Simulation summary

Hf4Sb2AsP in P-3m1, (11-20)-oriented surface, slab thickness = 7.6 Å
functional: r2SCAN
DOS within ~0.2 eV of EF: 0.614 states/eV per atom

BaNiPdP4 in I-4m2
functional: HISS+SOC
remark: doubtful
DOS within ~0.4 eV of EF: 0.233 states/eV per atom